Computed values

1. W(110) with subsurface interstitial F, 1.8 F/nm², most stable site at depth ≤ 2.15 Å: r2SCAN+rVV10 on rescaled rev-vdW-DF2 geometries (remark: the same calculation in rev-vdW-DF2 missed its lab check on pure metals) absorption energy of fluorine with respect to gaseous HF minus half a molecule of H2 (negative values are exothermic) 4.82 eV, energy relative to adsorbed F 6.12 eV
2. interstitial N in the subsurface of Si-terminated IrSi(011), axes b < a < c, 1.3 N atoms/nm², most stable site up to 2.15 Å deep: r2SCAN+rVV10 on rescaled rev-vdW-DF2 geometries (remark: the same calculation in rev-vdW-DF2 missed its lab check on pure metals) N absorption energy E_abs referenced to gas-phase NH3 − 3/2 H2 (negative values are exothermic) 2.89 eV, energy relative to adsorbed N 1.24 eV
3. Cu(111) with subsurface interstitial N, 2.0 N/nm², most stable site at depth ≤ 2.15 Å: r2SCAN+rVV10 on rescaled rev-vdW-DF2 geometries (remark: the same calculation in rev-vdW-DF2 missed its lab check on pure metals) N absorption energy E_abs referenced to gas-phase NH3 − 3/2 H2 (negative values are exothermic) 2.62 eV, energy relative to adsorbed N 0.34 eV
4. Ru(0001) with subsurface interstitial C, 1.7 C atoms/nm², lowest-energy site 2.15–4.3 Å below the surface: rev-vdW-DF2 (remark: this method missed its lab check on pure metals) ΔE_abs of C vs. gas-phase CH4 − 2 H2 (negative = exothermic) 2.84 eV, energy relative to adsorbed C 1.70 eV
5. subsurface interstitial O under the Si-terminated Mo3Si(110) surface, 1.5 O atoms/nm², most stable site 2.15 to 4.3 Å deep: rev-vdW-DF2 (remark: this method missed its lab check on pure metals) O incorporation energy referenced to gaseous H2O minus H2 (negative means exothermic) 2.31 eV, energy relative to adsorbed O 3.00 eV
6. Rh(111) with subsurface interstitial C, 1.8 C atoms/nm², lowest-energy site 2.15–4.3 Å below the surface: BEEF-vdW on rescaled rev-vdW-DF2 geometries (remark: the same calculation in rev-vdW-DF2 missed its lab check on pure metals) ΔE_abs of C vs. gas-phase CH4 − 2 H2 (negative = exothermic) 2.14 eV, energy relative to adsorbed C 0.61 eV
7. subsurface O interstitial in Al3Sc(111) (Al/Sc termination), 1.1 O/nm², most stable site at depth ≤ 2.15 Å: RPBE on rescaled rev-vdW-DF2 geometries (remark: the same calculation in rev-vdW-DF2 missed its lab check on pure metals) O incorporation energy referenced to gaseous H2O minus H2 (negative means exothermic) -0.52 eV, energy relative to adsorbed O 1.29 eV
8. subsurface interstitial Cl under the Pt(111) surface, 2.1 Cl atoms/nm², most stable site 2.15 to 4.3 Å deep: r2SCAN+rVV10 on rescaled rev-vdW-DF2 geometries (remark: the same calculation in rev-vdW-DF2 missed its lab check on pure metals; a host atom moved far off its site) absorption energy of chlorine with respect to gaseous HCl minus half a molecule of H2 (negative values are exothermic) 4.17 eV, energy relative to adsorbed Cl 4.83 eV
9. Ir(111) with subsurface interstitial C, 1.7 C/nm², most stable site at depth ≤ 2.15 Å: BEEF-vdW on rescaled rev-vdW-DF2 geometries (remark: the same calculation in rev-vdW-DF2 missed its lab check on pure metals) ΔE_abs of C vs. gas-phase CH4 − 2 H2 (negative = exothermic) 2.88 eV, energy relative to adsorbed C 1.32 eV
10. subsurface F interstitial in CoAl(110) (Al/Co termination), 1.5 F/nm², most stable site at depth ≤ 2.15 Å: rev-vdW-DF2 (remark: this method missed its lab check on pure metals) absorption energy of fluorine with respect to gaseous HF minus half a molecule of H2 (negative values are exothermic) 2.99 eV, energy relative to adsorbed F 3.90 eV
11. subsurface interstitial C under the Ru/Si-terminated CsCl-type RuSi(110) surface, 1.4 C atoms/nm², lowest-energy site 2.15–4.3 Å below the surface: rev-vdW-DF2 (remark: this method missed its lab check on pure metals) ΔE_abs of C vs. gas-phase CH4 − 2 H2 (negative = exothermic) 3.26 eV, energy relative to adsorbed C 0.99 eV
12. Al(111) with subsurface interstitial N, 2.0 N atoms/nm², lowest-energy site 2.15–4.3 Å below the surface: rev-vdW-DF2 (remark: this method missed its lab check on pure metals) N absorption energy E_abs referenced to gas-phase NH3 − 3/2 H2 (negative values are exothermic) -0.25 eV, energy relative to adsorbed N 0.22 eV
13. interstitial H in the subsurface of Si-terminated CoSi2(111), 2.0 H atoms/nm², lowest-energy site 2.58–5.16 Å below the surface: BEEF-vdW on rescaled rev-vdW-DF2 geometries (remark: the same calculation in rev-vdW-DF2 missed its lab check on pure metals; the thin clean slab is slightly more stable with its upper planes slid) absorption energy per H atom with respect to H2 gas (negative when exothermic) 1.05 eV, energy relative to adsorbed H 1.26 eV
14. subsurface interstitial O under the ferromagnetic Ni(111) surface, 2.1 O/nm², most stable site at depth ≤ 2.15 Å: rev-vdW-DF2 (remark: this method missed its lab check on pure metals) O incorporation energy referenced to gaseous H2O minus H2 (negative means exothermic) 2.25 eV, energy relative to adsorbed O 2.35 eV
15. interstitial chlorine just below the aluminum-terminated (001) surface of θ-phase CuAl2, 1.4 Cl atoms/nm², lowest-energy site 2.15–4.3 Å below the surface: r2SCAN+rVV10 on rescaled rev-vdW-DF2 geometries (remark: the same calculation in rev-vdW-DF2 missed its lab check on pure metals; metastable, as a structure with a displaced host atom lies lower) absorption energy of chlorine with respect to gaseous HCl minus half a molecule of H2 (negative values are exothermic) 2.70 eV, energy relative to adsorbed Cl 4.30 eV
16. subsurface B interstitial in NiAl(110) (Al/Ni termination), 1.4 B/nm², most stable site at depth ≤ 2.15 Å: rev-vdW-DF2 (remark: this method missed its lab check on pure metals) B absorption energy E_abs referenced to gas-phase BH3 − 3/2 H2 (negative values are exothermic) 0.29 eV, energy relative to adsorbed B 0.64 eV